[r2SCAN+rVV10] free-standing (101) slab of polar orthorhombic (Pca21) HfO2 with 8 cation layers, c as the polar axis, 1 surface oxygen exchanged one-for-one for NH on each side per 36 Å² cell (remark: not checked against measurements; it may have no barrier to the lower form; sensitive to the arrangement of H; only metastable): E_vac at the face with positive polarisation charge referenced to E_vac at the face with negative polarisation charge = -1.87 eV, ionization potential change ΔI compared with the bare slab (bulk valence band top to vacuum level, both faces averaged) = -0.51 eV
[r2SCAN on r2SCAN+rVV10 geometries] free-standing (100) slab of polar orthorhombic (Pca21) Hf0.5Zr0.5O2 with 6 cation layers, polar along c, Hf and Zr ordered in alternate layers, after adsorption of 2 H2O on each face of the 26 Å² cell (remark: not checked against measurements; sensitive to the arrangement of H): E_vac at the face with positive polarisation charge referenced to E_vac at the face with negative polarisation charge = 0.08 eV